With Stillinger-Weber (force field), we obtain for CdHgSTe [P3m1] (+1% uniaxial strain along [0001], other dimensions held) (remark: without LO-TO splitting) a highest phonon wavenumber at q = 0 (without LO–TO splitting) of 326 cm⁻¹.
Calculations on tetragonal Li2 Nb1 O6 Ta1 [P4/m] (under 1.5 GPa) with MACE-MPA-0 (machine-learned potential) yield an atomic volume of 11.6 Å³ per atom.